the AlN<sub>6</sub>Sc<sub>2</sub>Y<sub>3</sub>(0 1 0) surface (C2/m) (14.7 Å film) was studied in HISS, where its electron affinity (EA) equals 1.59 eV.
The (110) surface of RuPtNi2Al2 (P4mm) (9.9 Å film) was studied in HSE06, where its E<sub>vac</sub> − E<sub>F</sub> equals 4.92 eV.
Within PBEsol+DMFT, the AuNiPd<sub>2</sub>(1 1 0) surface (P4/mmm) (5.9 Å film) is found to have a largest local d moment surviving at long times in the paramagnet of 0.900 μ_B and a largest equal-time local magnetic moment of any d shell of 1.060 μ_B.
Within r2SCAN+rVV10, O<sub>8</sub>Sn<sub>3</sub>Sr<sub>2</sub> (C2/m) is found to have a computed maximum gap around the Fermi energy of 3.010 eV and a computed highest occupied to lowest unoccupied eigenvalue gap of 3.010 eV.
Within optB88-vdW, the Ni<sub>Pd</sub><sup>0</sup> defect in NiPdSr<sub>6</sub> (P-31c) (32-atom cell, from the pure elements) (remark: doubtful: it includes the strain energy of another functional's geometry) is found to have a formation energy E<sub>f</sub> of 1.66 eV.
AlGa<sub>3</sub>N<sub>3</sub>P (P3m1) was studied in r2SCAN, where its electronic DOS in a window of about ±0.4 eV centered on the Fermi energy equals 0.043 states/eV per atom.
The V<sub>F</sub><sup>0</sup> defect in F<sub>6</sub>InMoZn (P312) (27-atom cell) was studied in DD-RSH-CAM, where its computed highest occupied to lowest unoccupied eigenvalue gap equals 3.238 eV, its cell spin magnetic moment equals 10 μ_B and its largest local spin magnetic moment μ<sub>spin</sub> equals 2.179 μ_B.
Sb substituting for Ge in WGe2 (I4/mmm) (1 in 18) was studied in SOGGA, where its electronic DOS in a window of about ±0.4 eV centered on the Fermi energy equals 0.276 states/eV per atom.
Within PBEsol, the (100) surface of Fr2SnI4 (I4/mmm) (12.3 Å film) is found to have an electron affinity (EA) of 3.33 eV.
C substituting for B (site 1 of 2) in Ta2CrB6 (P6/mmm) (1 in 24) was studied in PBEsol, where its electronic DOS in a window of about ±0.4 eV centered on the Fermi energy equals 0.402 states/eV per atom, its spin polarization near the Fermi level equals 25.55 %, its cell spin magnetic moment equals 7.127 μ_B and its largest local spin magnetic moment μ<sub>spin</sub> equals 1.707 μ_B.
Within HISS, a 2D sheet of S<sub>3</sub>TeW<sub>2</sub> (C2/m) (2 layers) is found to have an ionisation energy of 4.78 eV.
The Bi<sub>Hg</sub> defect in Hg<sub>2</sub>MgSSe<sub>2</sub> (Cmc2<sub>1</sub>) (1 in 12) was studied in HSE06 (remark: doubtful: it includes the strain energy of another functional's geometry), where its ΔE<sub>sub</sub> equals 1.48 eV.
Ag<sub>6</sub>Pt<sub>5</sub> (C2/m) was studied in HSE06, where its computed bandgap equals 0.00 eV.
Within r2SCAN, the AgAl<sub>2</sub>CuTe<sub>4</sub>(1 0 0) surface (I-42m) (9.1 Å film) is found to have an ionisation energy of 5.21 eV.
The Nb<sub>Ta</sub> defect in Co<sub>5</sub>RuTa<sub>2</sub> (Cmmm) (1 in 8) was studied in r2SCAN, where its electronic DOS in a window of about ±0.4 eV centered on the Fermi energy equals 0.922 states/eV per atom.
the Ga<sub>5</sub>NiPdSr(0 1 0) surface (Imm2) (10.7 Å film) was studied in LDA, where its E<sub>vac</sub> − E<sub>F</sub> equals 3.91 eV.
Within r2SCAN+rVV10+SOC, O<sub>6</sub>Ta<sub>3</sub>W (R3) is found to have an electronic DOS in a window of about ±0.4 eV centered on the Fermi energy of 0.506 states/eV per atom.
the MoNTa(1 0 1) surface (P4/nmm) (8.6 Å film) was studied in r2SCAN, where its surface formation energy equals 3.43 J m-2.
Within r2SCAN+D3(BJ), Te substituting for S in wurtzite ZnS (P63mc) (12.5% Te) is found to have a computed maximum gap around the Fermi energy of 2.147 eV and a computed highest occupied to lowest unoccupied eigenvalue gap of 2.147 eV. As measured, undoped ZnS (2H, P63mc) has a band gap of 3.91 eV (2 K, gap at Gamma).
V3Ga2N (P4132) was studied in HSE06, where its electronic DOS in a window of about ±0.4 eV centered on the Fermi energy equals 0.386 states/eV per atom.
The C<sub>i</sub><sup>0</sup> defect in Nb<sub>3</sub>Ru (Fm-3m) (32-atom cell) was studied in r2SCAN, where its largest atomic shift in the host crystal equals 0.356 Å.
Within LDA, the Bi<sub>Te</sub> defect (site 2 of 4) in Cd<sub>7</sub>Se<sub>3</sub>Te<sub>4</sub> (R3m) (1 in 12) (remark: doubtful: the moment doesn't fit the electron count, so bands are partly filled on this k-mesh) is found to have a cell spin magnetic moment of 0.614 μ_B and a largest local spin magnetic moment μ<sub>spin</sub> of 0.250 μ_B.
Mg<sub>8</sub>PSe<sub>7</sub> (Immm) (close pair) was studied in PBEsol, where its binding energy E<sub>b</sub> of the defect pair (negative for attraction) equals -1.129 eV.
The (001) surface of TiMoSi4 (C2/m) (21.2 Å film) was studied in HSE06, where its electronic DOS in a window of about ±0.2 eV centered on the Fermi energy equals 0.355 states/eV per atom.
S<sub>6</sub>Sn<sub>2</sub>Zr (P-31m) was studied in LDA (VWN), where its computed direct band gap equals 0.641 eV.
Within PET-OMAD-S (machine-learned potential), the Cu<sub>2</sub>Mg<sub>4</sub>Zn(0001) surface (R-3m) (21.1 Å film) is found to have a surface formation energy of 0.82 J m-2.
Within PBEsol, TaTi19Rh12 (I4/mmm) is found to have an electronic DOS in a window of about ±0.4 eV centered on the Fermi energy of 0.876 states/eV per atom.
A neutral Al-on-In antisite (site 1 of 3) in In3GaAl2As6 (Cm) (36-atom cell, from the pure elements) was studied in OFR2 (remark: doubtful: it includes the strain energy of another functional's geometry), where its formation energy E<sub>f</sub> equals -0.44 eV.
In2AlGaSe3Te (Pm) was studied in r2SCAN+D3(BJ), where its hole effective mass m<sub>h</sub>* harmonically averaged over directions equals 0.320 m0, its polycrystalline shear modulus in the Voigt-Reuss-Hill approximation equals 16.08 GPa, its Young's modulus (Voigt–Reuss–Hill average) equals 40.06 GPa, its energy relative to the composition-weighted average of In<sub>2</sub>Ga<sub>2</sub>Se<sub>3</sub>Te and In<sub>2</sub>Al<sub>2</sub>Se<sub>3</sub>Te in their Pm forms equals -3.888 meV/atom and its Poisson's ratio (Hill) equals 0.245.
Al<sub>3</sub>In<sub>4</sub>P<sub>7</sub> (R3m) was studied in LDA, where its computed maximum gap around the Fermi energy equals 0.972 eV and its computed highest occupied to lowest unoccupied eigenvalue gap equals 0.972 eV.
Within r2SCANh, In<sub>2</sub>MgSe<sub>4</sub> (P-42m) is found to have a computed maximum gap around the Fermi energy of 2.123 eV and a computed highest occupied to lowest unoccupied eigenvalue gap of 2.123 eV.
Within HSE06, the (010) surface of Sr3In2As4 (C2/m) (8.7 Å film) is found to have a computed direct band gap of 1.079 eV.